Simulation summary

potassium neodymium sulfide KNdS2 (R-3m), at 600 K by r2SCAN+rVV10 => phonon frequency at 50% of cumulative κ_lat (grain size 100 nm) 73 cm⁻¹, phonon frequency at 90% of cumulative κ_lat (grain size 100 nm) 130 cm⁻¹
Y2ScSbO7 (Imma) by r²SCAN (remark: without LO-TO splitting) => highest optical phonon frequency at Γ 812 cm⁻¹